First-principles data

gaseous Hf(iPr)(NMe2)3⁻, doublet, anion of: tris(dimethylamido)(isopropyl)hafnium | ωB97X-D3(BJ) (remark: the ion is at best metastable) | hafnium–carbon distance (centre to ligand) 2.302 Å | hafnium–nitrogen distance (centre to ligand) 2.112 Å | min ∠C-Hf-N 95 deg | largest ∠C–Hf–N 121 deg | minimum N-Hf-N angle 97 deg | maximum bond angle θ(N-Hf-N) 145 deg
transition state of the gas-phase reaction Hf(CH3O)3Cp + SiH(OSiH3)3 → Hf(Si(OSiH3)3)(CH3O)3 + CpH, singlet path; second reactant: a molecular model of a hydride; surface modeled: silica | ωB97X-D3(BJ) (remark: another of the model's groups binds in the highest saddle, which may lie too low) | Hf···C separation in the bond undergoing cleavage 2.65 Å | Mayer bond index of the breaking Hf···C bond 0.72 | H···Si separation in the bond undergoing cleavage 2.58 Å | Mayer bond index of the breaking H···Si bond 0.03 | Hf-Si distance (forming bond) 2.75 Å | Mayer bond order of the forming Hf-Si bond 0.83